Computed values

Crystal	Theory	Remark	Density ρ of the insulating film [g/cc]	High-frequency dielectric constant of the insulator
amorphous Sr<sub>0.6</sub>Mg<sub>0.4</sub>O on top of 4H-SiC	r2SCAN	a learned potential made the glass	3.872	3.162
amorphous Zr<sub>0.6</sub>Hf<sub>0.4</sub>O<sub>2</sub> on top of SiGe	r2SCAN	a learned potential made the glass; this method failed its lab check	6.857	4.459
amorphous Ge0.8Ga0.2O1.9 on GaN	r2SCAN	a learned potential made the glass	3.772	2.679
amorphous La<sub>0.6</sub>Al<sub>0.4</sub>O<sub>1.5</sub> on top of 4H-SiC	r2SCAN	a learned potential made the glass	5.110	3.589
amorphous Ta0.7Ti0.3O2.35 on GaN	r2SCAN	a learned potential made the glass	5.950	4.179
amorphous Ga0.7Al0.3O1.5 on GaN	r2SCAN	a learned potential made the glass	4.323	3.113
amorphous La0.6Zr0.4O1.7 on AlGaAs2	r2SCAN	a learned potential made the glass; this method failed its lab check	5.717	4.247
amorphous Nd0.7Dy0.3O1.5 on InAs	r2SCAN	a learned potential made the glass; this method failed its lab check	6.973	4.025
amorphous ZrO<sub>1.22</sub>N<sub>0.52</sub> on top of Si<sub>3</sub>Ge	r2SCAN	a learned potential made the glass; this method failed its lab check	5.437	5.655
amorphous La0.8Mg0.2O1.02N0.25 on GaN	r2SCAN	a learned potential made the glass	5.625	4.624
amorphous Ta<sub>0.7</sub>La<sub>0.3</sub>O<sub>2.2</sub> on top of Si	r2SCAN	a learned potential made the glass; this method failed its lab check	7.265	4.108
amorphous Ga<sub>2</sub>Sr<sub>2</sub>O<sub>5</sub> on top of Si	r2SCAN	a learned potential made the glass; this method failed its lab check	4.541	3.152